r2SCAN-D4//ωB97X-D3(BJ) predicts that the gas-phase ligand-exchange reaction Rh(CH2CHCH2)(CO)2 + GeH4 → RhH(CO)2 + GeH3CH2CHCH2 (remark: not checked against measurements) has a 298 K enthalpy of the transition structure for elementary step 1 of 2 on the singlet PES relative to infinitely separated reactants of 1.3 kJ mol⁻¹.